DFT results

crystal & space group & functional & lowest Γ-point phonon frequency excluding acoustic modes (imaginary reported as negative) [cm^-1] \\
\hline
In4TeSe2S & Pm & rVV10 & 36.12 \\